When Ti2Cr4Si3C3 (C2/c, #15) is calculated with r2SCAN, the E_f is -0.39 eV per atom.

We ran r2SCAN on the Sr-Ca-Mg compound Sr6CaMg (I4/mmm, #139) and found that its E_f is 0.03 eV per atom.